Computed values

When an O atom (bonded to 1 In, 1 Ga and 2 Zn; 2.70 Å from the defect) at interstitial H (charge -1; as H on metal; nearest metals Zn at 1.7 Å, Ga at 1.7 Å, Zn at 2.7 Å, Ga at 3.2 Å and Ga at 3.2 Å) in InGaZnO$_4$ in the amorphous phase is calculated with r²SCAN (remark: such values missed their lab check; a learned potential made the glass; usually not the lowest form at this charge), the C_Q(¹⁷O) is 1.27 MHz and the quadrupole asymmetry parameter η is 0.33.